| Crystal | Space group | Case | Functional | Remark | Formation energy [eV/atom] | expt. |
|---|---|---|---|---|---|---|
| NaBiTi₂O₆ | P4mm | - | DFT (PBE) | - | -2.40 | - |
| Y4Sb2S3 | P-43m | - | DFT-LDA | doubtful: it includes the strain energy of another functional's geometry | -1.07 | - |
| Nb3V2Ni13 | Cmmm | - | DFT (PBE) | - | -0.22 | - |
| Ho₆Co₂Sn | Immm | - | DFT (PBE) | - | -0.35 | - |
| Ga₂NCl | Pmn2₁ | - | PET-OMat-S (machine-learned potential) | doubtful: it includes the strain energy of another functional's geometry | -0.41 | - |
| CsCl-type CsBr | - | - | r2SCAN+D3(BJ) | - | -2.20 | formation enthalpy -394.4 kJ/mol (CsCl type, 298 K) |
| Mo₄PtNi₃ | P4/mmm | - | DFT (PBEsol) | - | -0.09 | - |
| ordered Sn₀.₅Si₀.₅C | P6₃mc | - | DFT (PBEsol) | - | 0.40 | - |
| NbWO5 | I4mm | - | DFT (PBE) | doubtful: it includes the strain energy of another functional's geometry | -2.30 | - |
| Ge₄Sn₂S₄TeSe | Amm2 | - | PET-OMAD-S (machine-learned potential) | - | -0.26 | - |
| tetragonal HfO₂ | - | - | DFT (PBEsol) | - | -3.52 | HfO2 (phase not stated): formation enthalpy -1136 kJ/mol |
| ordered CdSe₀.₅Te₀.₅ | R3m | - | SevenNet-0 (machine-learned potential) | - | -0.54 | - |
| Na₂Sb₂Ni₂O₇ | C2/m | - | PBE+U | - | -1.42 | - |
| ScNbS₃ | R3̄ | - | DFT (PBE) | - | -1.45 | - |
| GeSSe | - | two-dimensional (2D) nanosheet | DFT-LDA | - | -0.19 | - |
| MgSiO₃ | R32 | - | r2SCAN meta-GGA | doubtful: it includes the strain energy of another functional's geometry | -2.90 | MgSiO3 (phase not stated): formation enthalpy -370.2 kcal/mol (298 K) |